First-principles data

* TiN [Fm-3m], free-standing 3.06 nm thick (111) film, 25 atomic layers, both faces Ti-terminated, 300 K, current along [1-21]: r²SCAN (remark: not checked against measurements; magnetic here, unlike the bulk, perhaps spuriously) ballistic conductance normalised to width 27.1 G₀/nm, area-specific ballistic conductance G_bal/A 0.688 ×10¹⁵ S/m², ballistic conductance per unit area relative to bulk 0.537, conductivity ratio σ/σ_bulk assuming equal, constant relaxation times 0.352, relative contribution of the majority spin channel to the total ballistic conductance 48 %
* Ir [Fm-3m], free-standing 0.44 nm thick (111) film, 2 atomic layers, 300 K, current along [10-1]: RPBE on rescaled r2SCAN geometries (remark: not checked against measurements) ballistic-limit G/W (chemical potential shift Δμ = -0.2 eV) 12.8 G₀/nm, ballistic-limit G/W (chemical potential shift Δμ = -0.1 eV) 12.3 G₀/nm, ballistic-limit G/W (chemical potential shift Δμ = +0.1 eV) 12.7 G₀/nm, ballistic-limit G/W (chemical potential shift Δμ = +0.2 eV) 11.7 G₀/nm